Computed values

| formula | symmetry | case | theory | remark | result |
|---|---|---|---|---|---|
| Al3Ca/a-HfO2 | - | - | r2SCAN meta-GGA | a learned potential made the glass | work function of the parted electrode 2.79 eV; unrelaxed work of separation 2.04 J/m² |
| R32 Ni3Se2(10-11) on R-3m CuAlO2(01-12) | - | - | r2SCAN+rVV10 | this method failed a lab check: work of separation | work of separation 0.637 J/m² |
| orthorhombic InZn2Mg2NS4 | Pca21, No. 29 | - | r2SCAN meta-GGA | - | formation energy -1.03 eV per atom |
| CuInTe2(110)/ZnTe(110) junction | - | - | r2SCAN+rVV10 | - | work of separation 0.890 J/m²; shortest distance across 2.55 Å; interface dipole 0.00260 eV |
| YSc2B6 | P6/mmm | - | r2SCAN meta-GGA | - | theoretical band gap 0.00 eV |
| Al(111)/BaBr2(001) | - | - | r2SCAN+rVV10 with HSE06 band edges | this method failed a lab check: a barrier's change between two metals on one substrate | electron barrier 2.18 eV; hole barrier 3.02 eV |
| Pm-3m TbZn(110) on Fm-3m MgO(100) | - | - | r2SCAN+rVV10 | this method failed a lab check: work of separation | work of separation 0.845 J/m² |
| α-zirconium monosilicide | Pnma, No. 62 | partner: Al(001) | r2SCAN meta-GGA | - | work of adhesion to Al(001) by r2SCAN 1.90 J/m² |